First-principles data

compound  symmetry  system  theory  result
BiMgO(BO3)  Pnma  -  r2SCAN with the gap of HSE06, with independent particles  largest principal refractive index in the long-wavelength limit 2.05; Wemple–DiDomenico oscillator energy 8.1 eV
Mn3Ni2Zn  P4/mmm  -  r²SCAN  largest local moment 3.78 μ_B; μ_0M_s 1.99 T; absolute spin polarisation at the Fermi level 15 %; ferromagnetic stabilization energy relative to the lowest competing magnetic order 83 meV per magnetic atom
LiCaSnCl5  P1  -  r2SCAN+rVV10  incompressibility 13 GPa
SrBeI4  Pnna  -  HSE06  theoretical VBM–CBM gap 4.52 eV
KBaYWO6  P4_2/mmc  -  r2SCAN+rVV10  ρ_calc 6.29 g/cm^3; E_hull (compound itself excluded from the hull) -18 meV atom⁻¹; cohesive energy 6.35 eV per atom
YInSnTe3  P3m1  -  r2SCAN+rVV10  E_form -0.84 eV per atom
VP2O7  Fdd2  -  Boltzmann equation in r2SCAN+U  relative contribution of phonon coherences to the lattice thermal conductivity at 600 K (BTE, r2SCAN+U) 43.42 %; average phonon linewidth-to-frequency ratio at 600 K from the Boltzmann transport equation with r2SCAN+U 5.19 %
Lu6Th2V5Re3B32  Pm  -  r²SCAN  largest local moment 0.86 μ_B; μ_0M_s 0.00 T; absolute spin polarisation at the Fermi level 15 %
ZnB2Se4(001) surface  Pban  -  r2SCAN+rVV10  ionization potential (IP) 5.71 eV
FeSbO2F2  C2/c  -  r2SCAN+U  incompressibility 70 GPa
LiBe2BO4  I-4  temperature: 300, mass of: Li, mass: 21.0  Boltzmann equation in r2SCAN, with Li's mass set to 21  share of κ_lat due to interband phonon tunnelling at 300 K (r2SCAN, Boltzmann equation, mass substitution on one element) 0.38 %; r2SCAN BTE 4ph share of heat-carrying phonon scattering at T = 300 K with mass substitution on one element 2.1 %; κ-weighted median phonon MFP at 300 K with mass substitution on one element (Boltzmann transport, r2SCAN meta-GGA) 116.6 nm; lattice thermal conductivity along the a axis at 300 K from the Boltzmann transport equation in r2SCAN with the atomic mass of one element changed 61.86 W m-1 K-1; κl,b (300 K, BTE, r2SCAN, mass substitution on one element) 61.86 W m-1 K-1; κL along c at 300 K (r2SCAN BTE, mass of one atomic species changed) 59.69 W m-1 K-1
ScAlN2  Pmc2_1  -  HSE06  BTE-calculated κ_latt in the direction of easiest heat flow at 300 K (DFT-HSE06) 61.50 W m-1 K-1